Computed values

a free-standing (111) film of 5 cation layers cut from polar orthorhombic (Pca21) HfO2, polar axis c, at -1.5% biaxial strain, with 1 × (OH⁻ added on the positive face and H⁺ added on the negative face) per 44 Å² cell
functional: r2SCAN+rVV10
remark: not checked against measurements
spacing between cation layers 1 and 2 (counted from the polarization's positive face): 2.982 Å
spacing between cation layers 2 and 3 (counted from the polarization's positive face): 2.969 Å
spacing between cation layers 3 and 4 (counted from the polarization's positive face): 2.980 Å
spacing between cation layers 4 and 5 (counted from the polarization's positive face): 2.966 Å

M-phase (P21/c) ZrO2 (010) film with 6 layers of metal ions and vacuum on both sides, each surface carrying 2 added HF per 27 Å²
functional: r2SCAN+rVV10
remark: not checked against measurements
spacing between cation layers 1 and 2 (counted from the surface, mean of both faces): 2.618 Å
spacing between cation layers 2 and 3 (counted from the surface, mean of both faces): 2.620 Å
spacing between cation layers 3 and 4 (counted from the surface, mean of both faces): 2.616 Å

M-phase (P21/c) Hf0.5Zr0.5O2 (010) film with 6 layers of metal ions and vacuum on both sides, ordering: alternating Hf/Zr planes, surface substitution: O → NH, 1 per face per cell, cell area: 27 Å²
functional: r2SCAN+rVV10
remark: not checked against measurements
spacing between cation layers 1 and 2 (counted from the surface, mean of both faces): 2.382 Å
spacing between cation layers 2 and 3 (counted from the surface, mean of both faces): 2.650 Å
spacing between cation layers 3 and 4 (counted from the surface, mean of both faces): 2.587 Å